Relaxed structures from a DFT study of the reaction O-H* + SiH2Cl2 → O-SiH2Cl* + HCl (first ligand exchange) on hydroxylated anatase TiO2(001), with 4.7 terminal OH per nm²

They can include metastable forms and reference structures, such as a clean host or a free molecule. Learned potentials proposed many of the starting structures, and made any amorphous part.

A slab (Cl2H14O78SiTi36), relaxed in r2SCAN+rVV10 with the first 63 atoms held:
131
Lattice="11.3252 0 0 0 11.3252 0 0 0 27.5" pbc="T T F"
H 8.209 0.358 6
H 1.219 0.565 6.51
H 5.074 3.08 6.616
O 7.602 0.597 6.709
H 11.316 2.146 6.725
O 0.296 0.587 6.818
O 3.492 0.589 6.821
H 3.692 1.567 6.768
H 7.426 2.144 6.76
O 11.254 3.138 6.788
O 4.137 3.077 6.883
O 7.269 3.125 6.881
O 0.017 5.879 7.621
O 3.733 5.895 7.627
O 7.56 5.909 7.598
O 11.28 9.149 7.622
O 3.805 9.166 7.598
O 7.571 9.197 7.658
Ti 11.31 4.165 8.206
Ti 3.755 10.856 8.22
Ti 7.536 10.867 8.233
Ti 3.772 4.221 8.28
Ti 7.527 4.213 8.252
Ti 11.322 10.812 8.269
Ti -0.001 7.499 8.414
Ti 3.772 7.538 8.405
Ti 7.549 7.511 8.417
O 5.666 11.151 8.643
O 1.909 3.917 8.657
O 9.411 4.004 8.693
O 9.453 11.131 8.65
O 5.644 4.198 8.778
O 5.663 7.532 8.775
O 9.434 7.519 8.785
O 1.884 7.566 8.78
O 1.871 10.9 8.752
O 3.765 3.738 10.233
O 7.541 3.722 10.218
O 11.323 3.737 10.187
O 7.551 11.246 10.197
O 11.315 11.25 10.237
O 3.781 11.277 10.204
O 3.774 7.502 10.328
O 7.546 7.479 10.333
O 11.324 7.494 10.337
Ti 1.874 3.714 10.639
Ti 9.431 3.734 10.633
Ti 5.655 11.305 10.639
Ti 9.438 11.298 10.65
Ti 5.659 3.75 10.664
Ti 1.887 7.501 10.727
Ti 5.658 7.518 10.728
Ti 9.437 7.509 10.728
Ti 1.89 11.271 10.658
O 1.876 1.839 11.058
O 5.665 1.846 11.059
O 9.434 1.844 11.06
O 1.883 5.615 11.093
O 5.657 5.631 11.125
O 9.435 5.617 11.103
O 1.894 9.389 11.119
O 5.66 9.404 11.093
O 9.427 9.398 11.096
O 5.644 11.286 12.605
O 9.438 11.295 12.636
O 1.87 3.721 12.672
O 5.667 3.722 12.695
O 9.43 3.724 12.681
O 1.886 7.512 12.671
O 5.656 7.517 12.698
O 9.428 7.508 12.686
O 1.883 11.294 12.656
Ti 1.884 9.413 13.039
Ti 5.653 9.408 13.03
Ti 9.425 9.414 13.027
Ti 5.652 1.828 13.083
Ti 1.885 1.86 13.106
Ti 9.428 1.865 13.097
Ti 1.881 5.611 13.097
Ti 5.668 5.588 13.127
Ti 9.433 5.601 13.127
O 3.767 9.412 13.436
O 7.54 9.41 13.42
O 11.32 9.383 13.424
O 3.763 1.846 13.535
O 7.552 1.814 13.511
O 3.776 5.613 13.532
O 11.322 5.597 13.543
O 11.315 1.811 13.55
O 7.542 5.618 13.578
O 5.667 1.42 14.974
O 1.893 6.037 14.992
O 1.876 9.432 14.993
O 9.431 9.426 14.969
O 5.657 9.468 14.979
O 1.881 1.694 15.09
O 9.413 1.693 15.093
O 5.632 5.798 15.116
O 9.453 5.878 15.068
Ti 7.54 9.403 15.345
Ti 11.315 9.403 15.336
Ti 3.77 9.432 15.358
Ti 0.004 1.429 15.515
Ti 3.789 1.414 15.516
Ti 7.541 1.382 15.48
Ti 0.01 6.094 15.512
Ti 3.77 6.102 15.484
Ti 7.558 6.059 15.562
O 3.8 7.781 16.122
O 7.531 7.779 16.134
O 7.586 11.047 16.145
O 11.288 11.087 16.117
O 11.306 7.799 16.152
O 3.733 11.058 16.169
O 4.079 2.497 16.891
O 7.176 2.516 16.88
O 0.237 5.029 16.904
O 3.424 4.974 16.904
O 11.298 2.488 17.023
H 3.86 3.473 16.965
H 0.1 4.044 17.017
H 7.539 4.063 17.045
O 7.62 5.053 16.996
H 6.237 2.512 17.147
H 2.493 4.981 17.187
H 10.769 2.164 17.769
H 9.517 9.504 17.825
H 0.239 10.322 18.926
Cl 9.312 0.798 19.006
Si 10.097 10.219 18.974
Cl 9.543 9.257 20.679

A slab (Cl2H14O78SiTi36), relaxed in r2SCAN+rVV10 with the first 63 atoms held:
131
Lattice="11.3252 0 0 0 11.3252 0 0 0 27.5" pbc="T T F"
H 8.209 0.358 6
H 1.219 0.565 6.51
H 5.074 3.08 6.616
O 7.602 0.597 6.709
H 11.316 2.146 6.725
O 0.296 0.587 6.818
O 3.492 0.589 6.821
H 3.692 1.567 6.768
H 7.426 2.144 6.76
O 11.254 3.138 6.787
O 4.137 3.077 6.883
O 7.269 3.125 6.881
O 0.017 5.879 7.621
O 3.733 5.895 7.627
O 7.56 5.909 7.598
O 11.28 9.149 7.622
O 3.805 9.166 7.598
O 7.571 9.197 7.658
Ti 11.31 4.165 8.206
Ti 3.755 10.856 8.22
Ti 7.536 10.867 8.233
Ti 3.772 4.221 8.28
Ti 7.527 4.213 8.252
Ti 11.322 10.812 8.269
Ti -0.001 7.499 8.414
Ti 3.772 7.538 8.405
Ti 7.549 7.511 8.417
O 5.666 11.151 8.643
O 1.909 3.917 8.657
O 9.411 4.004 8.693
O 9.453 11.131 8.65
O 5.644 4.198 8.778
O 5.663 7.532 8.775
O 9.434 7.519 8.785
O 1.884 7.566 8.78
O 1.871 10.9 8.752
O 3.765 3.738 10.233
O 7.541 3.722 10.218
O 11.323 3.737 10.187
O 7.551 11.246 10.197
O 11.315 11.25 10.237
O 3.781 11.277 10.204
O 3.774 7.502 10.328
O 7.546 7.479 10.333
O 11.324 7.494 10.337
Ti 1.874 3.714 10.639
Ti 9.431 3.734 10.633
Ti 5.655 11.305 10.639
Ti 9.438 11.298 10.65
Ti 5.659 3.75 10.664
Ti 1.887 7.501 10.727
Ti 5.658 7.518 10.728
Ti 9.437 7.509 10.728
Ti 1.89 11.271 10.658
O 1.876 1.839 11.058
O 5.665 1.846 11.059
O 9.434 1.844 11.06
O 1.883 5.615 11.093
O 5.657 5.631 11.125
O 9.435 5.617 11.103
O 1.894 9.389 11.119
O 5.66 9.404 11.093
O 9.427 9.398 11.096
O 5.647 11.294 12.624
O 9.432 11.287 12.626
O 1.881 3.72 12.672
O 5.663 3.724 12.692
O 9.428 3.721 12.683
O 1.883 7.513 12.669
O 5.652 7.517 12.695
O 9.439 7.506 12.689
O 1.889 11.294 12.656
Ti 1.882 9.414 13.039
Ti 5.652 9.414 13.029
Ti 9.433 9.409 13.028
Ti 5.653 1.844 13.1
Ti 1.889 1.86 13.107
Ti 9.43 1.851 13.085
Ti 1.884 5.612 13.095
Ti 5.66 5.596 13.124
Ti 9.443 5.594 13.126
O 3.767 9.408 13.432
O 7.543 9.391 13.419
O 11.319 9.394 13.429
O 7.546 1.804 13.507
O 11.32 1.806 13.527
O 0.003 5.591 13.543
O 3.775 5.609 13.53
O 3.764 1.827 13.557
O 7.544 5.619 13.572
O 5.682 1.6 15.047
O 9.421 1.591 15.035
O 1.898 6.063 14.985
O 1.879 9.422 14.992
O 5.658 9.45 14.974
O 9.426 9.442 14.977
O 1.859 1.722 15.1
O 5.63 5.819 15.104
O 9.458 5.857 15.072
Ti 7.541 9.382 15.336
Ti 11.316 9.414 15.348
Ti 3.768 9.436 15.353
Ti 0 1.426 15.495
Ti 7.551 1.364 15.479
Ti 0.018 6.101 15.515
Ti 3.768 6.115 15.489
Ti 7.556 6.051 15.536
Ti 3.779 1.445 15.55
O 3.805 7.792 16.131
O 7.535 7.762 16.132
O 7.532 11.04 16.132
O 3.755 11.07 16.148
O 11.317 11.083 16.116
O 11.295 7.799 16.151
O 0.292 5.047 16.913
O 3.418 5.004 16.913
O 7.649 2.441 16.98
O 3.887 2.47 16.974
O 11.079 2.543 16.95
H 3.795 3.461 17.036
H 7.657 4.01 16.968
H 0.112 4.064 16.989
O 7.593 5.006 16.95
H 2.482 5.016 17.185
H 10.208 2.513 17.373
H 7.037 2.29 17.716
H 7.396 6.168 19.438
Cl 5.98 3.64 19.539
Cl 9.322 4.011 19.648
Si 7.523 4.87 20.111
H 7.458 4.975 21.579

A slab (Cl2H14O78SiTi36), relaxed in r2SCAN+rVV10 with the first 63 atoms held:
131
Lattice="11.3252 0 0 0 11.3252 0 0 0 27.5" pbc="T T F"
H 8.209 0.358 6
H 1.219 0.565 6.51
H 5.074 3.08 6.616
O 7.602 0.597 6.709
H 11.316 2.146 6.725
O 0.296 0.587 6.818
O 3.492 0.589 6.821
H 3.692 1.567 6.768
H 7.426 2.144 6.76
O 11.254 3.138 6.787
O 4.137 3.077 6.883
O 7.269 3.125 6.881
O 0.017 5.879 7.621
O 3.733 5.895 7.627
O 7.56 5.909 7.598
O 11.28 9.149 7.622
O 3.805 9.166 7.598
O 7.571 9.197 7.658
Ti 11.31 4.165 8.206
Ti 3.755 10.856 8.22
Ti 7.536 10.867 8.233
Ti 3.772 4.221 8.28
Ti 7.527 4.213 8.252
Ti 11.322 10.812 8.269
Ti -0.001 7.499 8.414
Ti 3.772 7.538 8.405
Ti 7.549 7.511 8.417
O 5.666 11.151 8.643
O 1.909 3.917 8.657
O 9.411 4.004 8.693
O 9.453 11.131 8.65
O 5.644 4.198 8.778
O 5.663 7.532 8.775
O 9.434 7.519 8.785
O 1.884 7.566 8.78
O 1.871 10.9 8.752
O 3.765 3.738 10.233
O 7.541 3.722 10.218
O 11.323 3.737 10.187
O 7.551 11.246 10.197
O 11.315 11.25 10.237
O 3.781 11.277 10.204
O 3.774 7.502 10.328
O 7.546 7.479 10.333
O 11.324 7.494 10.337
Ti 1.874 3.714 10.639
Ti 9.431 3.734 10.633
Ti 5.655 11.305 10.639
Ti 9.438 11.298 10.65
Ti 5.659 3.75 10.664
Ti 1.887 7.501 10.727
Ti 5.658 7.518 10.728
Ti 9.437 7.509 10.728
Ti 1.89 11.271 10.658
O 1.876 1.839 11.058
O 5.665 1.846 11.059
O 9.434 1.844 11.06
O 1.883 5.615 11.093
O 5.657 5.631 11.125
O 9.435 5.617 11.103
O 1.894 9.389 11.119
O 5.66 9.404 11.093
O 9.427 9.398 11.096
O 5.645 11.288 12.607
O 9.434 11.295 12.637
O 1.867 3.72 12.672
O 5.667 3.722 12.694
O 9.432 3.723 12.681
O 1.883 7.512 12.671
O 5.656 7.517 12.698
O 9.431 7.508 12.687
O 1.888 11.295 12.656
Ti 1.885 9.413 13.039
Ti 5.655 9.409 13.031
Ti 9.428 9.413 13.029
Ti 5.653 1.83 13.084
Ti 1.886 1.86 13.106
Ti 9.429 1.863 13.096
Ti 1.879 5.611 13.095
Ti 5.664 5.589 13.124
Ti 9.433 5.6 13.127
O 3.769 9.409 13.435
O 7.542 9.405 13.422
O 11.32 9.392 13.423
O 3.762 1.843 13.537
O 7.552 1.811 13.51
O 11.314 1.802 13.547
O 3.773 5.612 13.527
O 11.322 5.599 13.542
O 7.541 5.617 13.574
O 5.67 1.444 14.983
O 1.893 6.037 14.989
O 1.879 9.432 14.991
O 9.432 9.417 14.973
O 5.658 9.47 14.98
O 1.879 1.711 15.094
O 9.413 1.699 15.096
O 5.627 5.801 15.107
O 9.453 5.866 15.072
Ti 7.543 9.394 15.346
Ti 11.317 9.411 15.338
Ti 3.771 9.434 15.355
Ti 0.004 1.434 15.512
Ti 3.788 1.422 15.52
Ti 7.543 1.376 15.48
Ti 0.009 6.099 15.509
Ti 3.767 6.104 15.48
Ti 7.553 6.052 15.553
O 3.8 7.782 16.119
O 7.526 7.77 16.132
O 11.313 7.797 16.138
O 7.592 11.043 16.14
O 11.293 11.092 16.103
O 3.734 11.064 16.161
O 4.067 2.493 16.908
O 7.212 2.479 16.918
O 0.26 5.041 16.915
O 3.418 4.977 16.9
O 11.298 2.514 17.008
H 3.859 3.47 16.975
H 0.157 4.044 16.966
H 7.532 4.037 17.039
O 7.586 5.028 16.972
H 6.279 2.468 17.202
H 2.481 4.979 17.164
H 10.652 2.402 17.719
Cl 9.546 6.997 18.958
Cl 9.415 3.669 19.472
H 0.45 5.309 19.703
Si 10.339 5.436 19.99
H 10.06 5.64 21.423

A slab (Cl2H14O78SiTi36), relaxed in r2SCAN+rVV10 with the first 63 atoms held:
131
Lattice="11.3252 0 0 0 11.3252 0 0 0 27.5" pbc="T T F"
H 8.209 0.358 6
H 1.219 0.565 6.51
H 5.074 3.08 6.616
O 7.602 0.597 6.709
H 11.316 2.146 6.725
O 0.296 0.587 6.818
O 3.492 0.589 6.821
H 3.692 1.567 6.768
H 7.426 2.144 6.76
O 11.254 3.138 6.788
O 4.137 3.077 6.883
O 7.269 3.125 6.881
O 0.017 5.879 7.621
O 3.733 5.895 7.627
O 7.56 5.909 7.598
O 11.28 9.149 7.622
O 3.805 9.166 7.598
O 7.571 9.197 7.658
Ti 11.31 4.165 8.206
Ti 3.755 10.856 8.22
Ti 7.536 10.867 8.233
Ti 3.772 4.221 8.28
Ti 7.527 4.213 8.252
Ti 11.322 10.812 8.269
Ti -0.001 7.499 8.414
Ti 3.772 7.538 8.405
Ti 7.549 7.511 8.417
O 9.453 11.131 8.65
O 5.666 11.151 8.643
O 1.91 3.917 8.657
O 9.411 4.004 8.693
O 5.644 4.198 8.778
O 5.663 7.532 8.775
O 9.434 7.519 8.785
O 1.884 7.566 8.78
O 1.871 10.9 8.752
O 3.765 3.738 10.233
O 7.541 3.722 10.218
O 11.323 3.737 10.187
O 7.551 11.246 10.197
O 11.315 11.25 10.237
O 3.781 11.277 10.204
O 3.774 7.502 10.328
O 7.546 7.479 10.333
O 11.324 7.494 10.337
Ti 1.874 3.714 10.639
Ti 9.431 3.734 10.633
Ti 5.655 11.305 10.639
Ti 9.438 11.298 10.65
Ti 5.659 3.75 10.664
Ti 1.887 7.501 10.727
Ti 5.658 7.518 10.728
Ti 9.437 7.51 10.728
Ti 1.89 11.271 10.658
O 1.876 1.839 11.058
O 5.665 1.846 11.06
O 9.434 1.844 11.06
O 1.883 5.615 11.093
O 5.657 5.632 11.125
O 9.435 5.617 11.103
O 1.894 9.389 11.119
O 5.66 9.404 11.093
O 9.427 9.398 11.096
O 5.644 11.286 12.604
O 9.436 11.296 12.637
O 1.872 3.72 12.671
O 5.667 3.722 12.694
O 9.43 3.723 12.68
O 1.883 7.512 12.673
O 5.662 7.518 12.7
O 9.429 7.508 12.688
O 1.885 11.295 12.655
Ti 1.882 9.413 13.041
Ti 5.656 9.408 13.032
Ti 9.426 9.414 13.029
Ti 5.651 1.828 13.08
Ti 1.885 1.86 13.103
Ti 9.429 1.865 13.096
Ti 1.883 5.61 13.095
Ti 5.67 5.588 13.125
Ti 9.434 5.601 13.127
O 3.768 9.411 13.437
O 7.542 9.414 13.427
O 11.318 9.39 13.429
O 3.76 1.845 13.533
O 7.55 1.815 13.509
O 11.315 1.808 13.546
O 3.78 5.618 13.527
O 11.323 5.594 13.536
O 7.543 5.617 13.575
O 5.664 1.42 14.97
O 1.899 6.02 14.989
O 1.876 9.437 14.994
O 9.431 9.421 14.973
O 5.658 9.474 14.983
O 1.88 1.71 15.094
O 9.413 1.702 15.094
O 5.633 5.785 15.116
O 9.455 5.863 15.069
Ti 11.311 9.405 15.345
Ti 3.769 9.434 15.355
Ti 7.543 9.407 15.352
Ti 0.004 1.434 15.511
Ti 3.789 1.417 15.514
Ti 7.538 1.389 15.475
Ti 0.014 6.082 15.506
Ti 3.773 6.099 15.481
Ti 7.559 6.055 15.56
O 3.801 7.779 16.114
O 7.525 7.773 16.125
O 11.324 7.784 16.127
O 7.588 11.057 16.141
O 11.292 11.094 16.112
O 3.729 11.062 16.166
O 4.091 2.503 16.889
O 7.157 2.526 16.871
O 0.254 5.031 16.911
O 3.422 4.975 16.904
O 11.289 2.494 17.022
H 3.863 3.476 16.962
H 0.12 4.044 17.009
H 7.528 4.071 17.047
O 7.617 5.06 17.005
H 6.211 2.53 17.111
H 2.485 4.978 17.171
H 10.663 2.237 17.716
Cl 9.515 9.145 18.508
H 0.347 11.008 18.978
Cl 9.167 1.095 19.077
Si 10.309 10.755 19.47
H 10.249 10.511 20.92

A slab (H12O78Ti36), relaxed in r2SCAN+rVV10 with the first 63 atoms held:
126
Lattice="11.3252 0 0 0 11.3252 0 0 0 27.5" pbc="T T F"
H 8.209 0.358 6
H 1.219 0.565 6.51
H 5.074 3.08 6.616
O 7.602 0.597 6.709
H 11.316 2.146 6.725
O 0.296 0.587 6.818
O 3.492 0.589 6.821
H 3.692 1.567 6.768
H 7.426 2.144 6.76
O 11.254 3.138 6.788
O 4.137 3.077 6.883
O 7.269 3.125 6.881
O 0.017 5.879 7.621
O 3.733 5.895 7.627
O 7.56 5.909 7.598
O 11.28 9.149 7.622
O 3.805 9.166 7.598
O 7.571 9.197 7.658
Ti 11.31 4.165 8.206
Ti 3.755 10.856 8.22
Ti 7.536 10.867 8.233
Ti 3.772 4.221 8.28
Ti 7.527 4.213 8.252
Ti 11.322 10.812 8.269
Ti -0.001 7.499 8.414
Ti 3.772 7.538 8.405
Ti 7.549 7.511 8.417
O 9.453 11.131 8.65
O 5.666 11.151 8.643
O 1.91 3.917 8.657
O 9.411 4.004 8.693
O 5.644 4.198 8.778
O 5.663 7.532 8.775
O 9.434 7.519 8.785
O 1.884 7.566 8.78
O 1.871 10.9 8.752
O 3.765 3.738 10.233
O 7.541 3.722 10.218
O 11.323 3.737 10.187
O 7.551 11.246 10.197
O 11.315 11.25 10.237
O 3.781 11.277 10.204
O 3.774 7.502 10.328
O 7.546 7.479 10.333
O 11.324 7.494 10.337
Ti 1.874 3.714 10.639
Ti 9.431 3.734 10.633
Ti 5.655 11.305 10.639
Ti 9.438 11.298 10.65
Ti 5.659 3.75 10.664
Ti 1.887 7.501 10.727
Ti 5.658 7.518 10.728
Ti 9.437 7.51 10.728
Ti 1.89 11.271 10.658
O 1.876 1.839 11.058
O 5.665 1.846 11.06
O 9.434 1.844 11.06
O 1.883 5.615 11.093
O 5.657 5.632 11.125
O 9.435 5.617 11.103
O 1.894 9.389 11.119
O 5.66 9.404 11.093
O 9.427 9.398 11.096
O 5.647 11.287 12.606
O 9.441 11.295 12.636
O 1.871 3.721 12.672
O 5.668 3.723 12.694
O 9.431 3.724 12.679
O 1.887 7.51 12.671
O 5.659 7.517 12.699
O 9.429 7.508 12.686
O 1.884 11.294 12.656
Ti 1.886 9.413 13.039
Ti 5.657 9.41 13.031
Ti 9.429 9.414 13.028
Ti 5.655 1.829 13.083
Ti 1.887 1.858 13.107
Ti 9.432 1.865 13.095
Ti 1.88 5.61 13.096
Ti 5.667 5.589 13.125
Ti 9.431 5.601 13.126
O 3.77 9.411 13.435
O 7.544 9.409 13.422
O 11.322 9.379 13.426
O 3.765 1.842 13.533
O 7.553 1.812 13.508
O 3.776 5.615 13.53
O 11.321 5.596 13.542
O 11.315 1.809 13.551
O 7.541 5.617 13.576
O 5.67 1.439 14.979
O 1.893 6.031 14.993
O 1.879 9.431 14.994
O 9.434 9.431 14.974
O 5.66 9.476 14.98
O 1.883 1.705 15.088
O 9.415 1.709 15.092
O 5.631 5.796 15.114
O 9.452 5.877 15.067
Ti 7.544 9.407 15.346
Ti 11.318 9.402 15.339
Ti 3.772 9.435 15.356
Ti 0.001 1.433 15.519
Ti 3.788 1.419 15.516
Ti 7.544 1.388 15.479
Ti 0.008 6.089 15.509
Ti 3.771 6.103 15.482
Ti 7.556 6.061 15.559
O 3.804 7.782 16.118
O 7.529 7.78 16.128
O 11.305 7.794 16.143
O 7.595 11.055 16.142
O 11.301 11.098 16.101
O 3.734 11.062 16.164
O 4.067 2.495 16.901
O 7.195 2.508 16.898
O 0.228 5.018 16.899
O 3.426 4.975 16.903
H 3.858 3.472 16.968
H 0.08 4.042 17.037
H 7.543 4.062 17.045
O 7.613 5.053 16.992
O 11.3 2.469 17.053
H 6.259 2.5 17.171
H 2.492 4.979 17.177
H 11.017 2.08 17.887

A slab (ClH13O78SiTi36), relaxed in r2SCAN+rVV10 with the first 63 atoms held:
129
Lattice="11.3252 0 0 0 11.3252 0 0 0 27.5" pbc="T T F"
H 8.209 0.358 6
H 1.219 0.565 6.51
H 5.074 3.08 6.616
O 7.602 0.597 6.709
H 11.316 2.146 6.725
O 0.296 0.587 6.818
O 3.492 0.589 6.821
H 3.692 1.567 6.768
H 7.426 2.144 6.76
O 11.254 3.138 6.788
O 4.137 3.077 6.883
O 7.269 3.125 6.881
O 0.017 5.879 7.621
O 3.733 5.895 7.627
O 7.56 5.909 7.598
O 11.28 9.149 7.622
O 3.805 9.166 7.598
O 7.571 9.197 7.658
Ti 11.31 4.165 8.206
Ti 3.755 10.856 8.22
Ti 7.536 10.867 8.233
Ti 3.772 4.221 8.28
Ti 7.527 4.213 8.252
Ti 11.322 10.812 8.269
Ti -0.001 7.499 8.414
Ti 3.772 7.538 8.405
Ti 7.549 7.511 8.417
O 5.666 11.151 8.643
O 1.909 3.917 8.657
O 9.411 4.004 8.693
O 9.453 11.131 8.65
O 5.644 4.198 8.778
O 5.663 7.532 8.775
O 9.434 7.519 8.785
O 1.884 7.566 8.78
O 1.871 10.9 8.752
O 3.765 3.738 10.233
O 7.541 3.722 10.218
O 11.323 3.737 10.187
O 7.551 11.246 10.197
O 11.315 11.25 10.237
O 3.781 11.277 10.204
O 3.774 7.502 10.328
O 7.546 7.479 10.333
O 11.324 7.494 10.337
Ti 1.874 3.714 10.639
Ti 9.431 3.734 10.633
Ti 5.655 11.305 10.639
Ti 9.438 11.298 10.65
Ti 5.659 3.75 10.664
Ti 1.887 7.501 10.727
Ti 5.658 7.518 10.728
Ti 9.437 7.509 10.728
Ti 1.89 11.271 10.658
O 1.876 1.839 11.058
O 5.665 1.846 11.059
O 9.434 1.844 11.06
O 1.883 5.615 11.093
O 5.657 5.631 11.125
O 9.435 5.617 11.103
O 1.894 9.389 11.119
O 5.66 9.404 11.093
O 9.427 9.398 11.096
O 5.651 11.287 12.606
O 9.439 11.295 12.639
O 1.87 3.721 12.672
O 5.669 3.721 12.695
O 9.429 3.725 12.678
O 1.891 7.51 12.671
O 5.658 7.518 12.699
O 9.425 7.508 12.686
O 1.881 11.293 12.657
Ti 1.887 9.413 13.039
Ti 5.658 9.408 13.031
Ti 9.427 9.416 13.028
Ti 5.653 1.827 13.087
Ti 1.883 1.86 13.106
Ti 9.428 1.868 13.096
Ti 1.885 5.611 13.096
Ti 5.669 5.587 13.125
Ti 9.427 5.603 13.124
O 3.771 9.416 13.434
O 7.544 9.409 13.424
O 11.321 9.373 13.424
O 3.763 1.839 13.531
O 7.556 1.812 13.518
O 11.313 1.805 13.543
O 3.777 5.615 13.529
O 11.321 5.602 13.538
O 7.54 5.62 13.573
O 5.665 1.438 14.979
O 1.894 6.023 14.994
O 1.88 9.407 14.991
O 9.435 9.432 14.975
O 5.659 9.474 14.981
O 1.878 1.717 15.088
O 9.421 1.733 15.102
O 5.633 5.788 15.114
O 9.45 5.863 15.065
Ti 7.544 9.41 15.349
Ti 11.318 9.388 15.334
Ti 3.772 9.43 15.355
Ti 3.786 1.417 15.514
Ti 7.545 1.4 15.491
Ti 11.323 1.434 15.512
Ti 0.006 6.074 15.499
Ti 3.772 6.098 15.483
Ti 7.555 6.06 15.562
O 3.808 7.776 16.115
O 7.529 7.78 16.124
O 11.302 7.774 16.135
O 0.002 11.091 16.071
O 7.587 11.061 16.136
O 3.72 11.06 16.158
O 4.055 2.489 16.904
O 7.161 2.529 16.887
O 0.224 4.98 16.883
O 3.429 4.973 16.907
H 3.854 3.469 16.97
H 0.066 4.014 17.005
O 7.615 5.063 17.001
O 11.317 2.37 17.115
H 7.532 4.073 17.06
H 6.226 2.516 17.162
H 2.496 4.98 17.183
Si 11.25 1.81 18.661
Cl 9.515 0.764 18.936
H 1.057 0.897 18.909
H 11.247 2.978 19.561

A slab (ClH13O78SiTi36), relaxed in r2SCAN+rVV10 with the first 63 atoms held:
129
Lattice="11.3252 0 0 0 11.3252 0 0 0 27.5" pbc="T T F"
H 8.209 0.358 6
H 1.219 0.565 6.51
H 5.074 3.08 6.616
O 7.602 0.597 6.709
H 11.316 2.146 6.725
O 0.296 0.587 6.818
O 3.492 0.589 6.821
H 3.692 1.567 6.768
H 7.426 2.144 6.76
O 11.254 3.138 6.788
O 4.137 3.077 6.883
O 7.269 3.125 6.881
O 0.017 5.879 7.621
O 3.733 5.895 7.627
O 7.56 5.909 7.598
O 11.28 9.149 7.622
O 3.805 9.166 7.598
O 7.571 9.197 7.658
Ti 11.31 4.165 8.206
Ti 3.755 10.856 8.22
Ti 7.536 10.867 8.233
Ti 3.772 4.221 8.28
Ti 7.527 4.213 8.252
Ti 11.322 10.812 8.269
Ti -0.001 7.499 8.414
Ti 3.772 7.538 8.405
Ti 7.549 7.511 8.417
O 5.666 11.151 8.643
O 1.909 3.917 8.657
O 9.411 4.004 8.693
O 9.453 11.131 8.65
O 5.644 4.198 8.778
O 5.663 7.532 8.775
O 9.434 7.519 8.785
O 1.884 7.566 8.78
O 1.871 10.9 8.752
O 3.765 3.738 10.233
O 7.541 3.722 10.218
O 11.323 3.737 10.187
O 7.551 11.246 10.197
O 11.315 11.25 10.237
O 3.781 11.277 10.204
O 3.774 7.502 10.328
O 7.546 7.479 10.333
O 11.324 7.494 10.337
Ti 1.874 3.714 10.639
Ti 9.431 3.734 10.633
Ti 5.655 11.305 10.639
Ti 9.438 11.298 10.65
Ti 5.659 3.75 10.664
Ti 1.887 7.501 10.727
Ti 5.658 7.518 10.728
Ti 9.437 7.509 10.728
Ti 1.89 11.271 10.658
O 1.876 1.839 11.058
O 5.665 1.846 11.059
O 9.434 1.844 11.06
O 1.883 5.615 11.093
O 5.657 5.631 11.125
O 9.435 5.617 11.103
O 1.894 9.389 11.119
O 5.66 9.404 11.093
O 9.427 9.398 11.096
O 5.649 11.3 12.626
O 9.436 11.282 12.608
O 1.884 3.729 12.673
O 5.657 3.731 12.69
O 9.426 3.725 12.683
O 1.875 7.51 12.673
O 5.664 7.522 12.698
O 9.431 7.506 12.696
O 1.889 11.293 12.657
Ti 1.882 9.416 13.04
Ti 5.654 9.418 13.03
Ti 9.436 9.404 13.029
Ti 5.652 1.844 13.109
Ti 9.433 1.833 13.078
Ti 1.889 1.863 13.104
Ti 1.878 5.614 13.102
Ti 5.654 5.594 13.115
Ti 9.438 5.579 13.122
O 3.77 9.425 13.428
O 11.319 9.414 13.433
O 7.547 9.455 13.423
O 0.001 1.83 13.508
O 7.548 1.847 13.52
O 3.778 5.638 13.53
O 3.766 1.839 13.553
O 7.54 5.647 13.562
O 11.311 5.611 13.556
O 9.444 1.414 14.968
O 5.677 1.59 15.045
O 1.895 5.995 15.007
O 1.884 9.357 14.99
O 5.661 9.424 14.975
O 9.429 9.406 14.983
O 1.855 1.683 15.085
O 5.642 5.745 15.121
O 9.426 5.749 15.115
Ti 3.77 9.418 15.349
Ti 7.546 9.425 15.336
Ti 11.32 9.379 15.356
Ti 3.778 1.428 15.542
Ti 7.56 1.396 15.484
Ti 11.32 1.373 15.468
Ti 7.548 6.045 15.523
Ti 0.009 6.052 15.539
Ti 3.77 6.087 15.499
O 7.526 7.721 16.064
O 11.284 7.748 16.148
O 3.824 7.759 16.122
O 0.033 11.031 16.126
O 3.747 11.044 16.137
O 7.536 11.033 16.15
O 7.797 2.518 16.842
O 10.959 2.519 16.865
O 0.28 5.004 16.944
O 3.839 2.461 16.953
H 3.769 3.452 17.034
H 7.621 3.479 16.983
H 0.084 4.025 16.995
O 3.448 5.005 16.956
H 10.023 2.523 17.133
O 7.494 5.108 17.125
H 2.521 5.024 17.255
Si 7.404 5.656 18.673
H 6.24 6.55 18.821
Cl 9.093 6.722 19.11
H 7.347 4.483 19.564
